| Compound | Symmetry | Functional | Result | expt. |
|---|---|---|---|---|
| Rb4CaCl6 | R-3c | r²SCAN+rVV10 | formation energy -2.46 eV/atom | - |
| Y4MnFe3O12 | P-1 | r²SCAN | spin polarisation of the current along its most favourable direction 0.0 %; maximum altermagnetic spin splitting 0.00 eV; average AM spin splitting 0.000 eV | - |
| KAgF$_{4}$ | I4/mcm | r²SCANh | calculated smallest direct gap 3.45 eV; mass per unit volume 3.78 g/cm^3 | density = 3.81 g/cm³ (KBrF4 type, powder, X-ray density) |
| CuCl$_{2}$ | P4$_{2}$/mnm | r²SCAN+rVV10 | mass per unit volume 3.43 g/cm^3; ΔE vs. competing phases 14 meV/atom; atomisation energy per atom 3.04 eV/atom | CuCl2 (C2/m): cohesive energy = 2.85 eV per atom (heats of formation); CuCl2 (phase not stated): density = 3.4 g/cm³ (monoclinic crystals) |